With DFT (LDA), we obtain for Ga2AlSb3 (P3m1) an a of 4.303 Å, a c of 10.53 Å, a ρ of 5.229 g/cm3 and a mean NN distance of 2.629 Å.

With DFT-PBE, we obtain for ordered Mg0.5Zn0.5O (Pmn2_1) (uniaxial strain ∥ [010]: +3%) a mean atomic volume of 12.9 A^3/atom.